Calculated properties

Within r2SCAN, TiCo3 (C2/m) (remark: doubtful) is found to have an electronic density of states near the Fermi level (within about 0.4 eV) of 0.868 states/eV per atom, a spin polarization near the Fermi level of -75.01 % and a largest single-site spin moment (m_max) of 1.464 Bohr magnetons.